Computed values

Within RPBE//r2SCAN+rVV10, the reaction O-Hf(MeCp)2(OMe)* + H2O → O-Hf(MeCp)2(OH)* + MeOH (co-reactant's ligand exchange; following O-H* + Hf(MeCp)2Me(OMe) → O-Hf(MeCp)2(OMe)* + CH4; the grafted Hf is bonded to one O of the surface) on hydroxylated α-cristobalite SiO$_{2}$(101) with 4.9 single silanols per nm² (1.63 nm² surface cell) (remark: not checked against measurements) is found to have an adsorption energy before reaction (negative if bound) of -0.36 eV, a reaction energy (from the separated reactants to the separated products) of -0.14 eV, a reaction energy (from the separated reactants to the separated products, at the best site found) of -0.41 eV, a reaction energy (from the separated reactants to the adsorbed products, before desorption) of 0.34 eV and a desorption energy of the gaseous product of -0.48 eV.

The reaction H(g) + H* → H2(g) (abstraction by a radical) at a surface C atom at a step's edge on bilayer-stepped 4H-SiC(0001):H surface (2.62 nm² surface cell) was studied in r2SCAN+rVV10 (remark: not checked against measurements), where its adsorption energy before reaction (negative if bound) equals -0.09 eV, its reaction energy (from the separated reactants to the separated products) equals -0.25 eV, its reaction energy (from the separated reactants to the adsorbed products, before desorption) equals -0.30 eV and its desorption energy of the gaseous product equals 0.05 eV.

The etch step (*Si)2(*SiF)CF + HF(g) → (*Si)2CHF + *SiF2 (HF breaking the C-Si dimer bond; C in place of the reacting Si atom) on silicon (100) surface in the 2×1 reconstruction with one fluorine atom at each end of every dimer (1.18 nm² surface cell) was studied in HSE06-D3(BJ)//r2SCAN+rVV10 (remark: not checked against measurements), where its adsorption energy before reaction (negative if bound) equals -0.15 eV and its reaction energy (from the separated reactants to the product) equals -2.32 eV.

The reaction Si3H8(g) → SiH(SiH3)2* + H* (dissociative adsorption) at the two atoms of one dimer (bare Ge and bare Ge) on otherwise H-covered Ge(001)-2×1 (2.56 nm² cell) was studied in rev-vdW-DF2//r2SCAN+rVV10 (remark: not checked against measurements), where its adsorption energy before reaction (negative if bound) equals -0.56 eV and its reaction energy (from the separated reactants to the product) equals -1.61 eV.